Simulation summary

| compound | symmetry | system | functional | remark | pair binding energy ((Al_Hf-F_O)^{2+} from Al_Hf^{1+} + F_O^{1+}, positive means attraction) [eV] |
|---|---|---|---|---|---|
| polar orthorhombic HfO2 | Pca2_1 | complex of fluorine on the oxygen site and aluminum on the hafnium site (F_O–Al_Hf) | r²SCAN | the host may rearrange around Al_Hf–F_O(+2); the host may rearrange around Al_Hf(+1) | 0.14 |